Q: What does r²SCAN give for Zr substituting for Y in YAgS2 [P212121] (25% Zr) (remark: doubtful: the moment doesn't fit the electron count, so bands are partly filled on this k-mesh)?
A: The net μ_spin per cell is 0.718 μ_B and the maximum local spin moment is 0.352 μ_B.

Task: estimate the PBEsol result for As substituting for S (next to 4 Cd) in Cd4ZnS5 [I-4] (1 in 15) (remark: doubtful: the moment doesn't fit the electron count, so bands are partly filled on this k-mesh).
Answer: net μ_spin per cell 0.781 μ_B and maximum local spin moment 0.168 μ_B

Task: estimate the HSE06 result for tungsten on the vanadium site in ZrV₂O₇ [Pa-3, cubic] (substituted fraction x = 1/8) (remark: doubtful).
Answer: net μ_spin per cell 1 μ_B

Task: estimate the TASK result for a neutral Ta interstitial in TlTaF6 [R-3m] (24-atom cell).
Answer: net μ_spin per cell 1 μ_B and maximum local spin moment 0.434 μ_B

Task: estimate the PBEsol result for germanium on the gallium site in CsGaS₃ [P2₁/c, monoclinic] (substituted fraction x = 1/8).
Answer: net μ_spin per cell 1 μ_B and maximum local spin moment 0.169 μ_B

Q: What does r2SCAN+D3(BJ) give for chlorine on the oxygen site (2-fold site) in KN₂O₂SF₅ [P2₁/m, monoclinic] (substituted fraction x = 1/8)?
A: The net μ_spin per cell is 1 μ_B and the maximum local spin moment is 0.298 μ_B.

Q: What does PBEsol give for F substituting for O (site 4 of 4) in GdInO3 [P63cm] (1 in 18) (remark: doubtful)?
A: The net μ_spin per cell is 41.94 μ_B and the maximum local spin moment is 6.863 μ_B.

Task: estimate the r²SCAN result for germanium on the nitrogen site (site 2 of 2) in wurtzite-derived ZnSiN₂ (substituted fraction x = 1/16).
Answer: net μ_spin per cell 1 μ_B and maximum local spin moment 0.199 μ_B

Q: What does rMS-RPBEl give for Sb substituting for Te (site 2 of 2) in Cd3Zn3S4Te2 [P3m1] (1 in 8) (remark: doubtful: the moment doesn't fit the electron count, so bands are partly filled on this k-mesh)?
A: The net μ_spin per cell is 0.556 μ_B and the maximum local spin moment is 0.120 μ_B.

Q: What does r2SCAN+D3(BJ) give for neutral antisite gallium on the sulfur sublattice (site 2 of 4) in ordered Ga₀.₆₂₅Al₀.₃₇₅Se₀.₅S₀.₅ [P3m1, trigonal] (periodic cell with 48 atoms)?
A: The net μ_spin per cell is 1 μ_B and the maximum local spin moment is 0.145 μ_B.

Q: What does r²SCAN give for P substituting for Se (site 2 of 9) in a sheet of HfSn4SSe9 (1 in 18) (remark: doubtful)?
A: The net μ_spin per cell is 0.333 μ_B and the maximum local spin moment is 0.136 μ_B.

Task: estimate the r2SCAN+rVV10 result for Ga substituting for Ni in NiTl2OsO6 [Fm-3m] (1 in 4) (remark: not the ground state; doubtful: the moment doesn't fit the electron count, so bands are partly filled on this k-mesh).
Answer: net μ_spin per cell 7.222 μ_B and maximum local spin moment 1.753 μ_B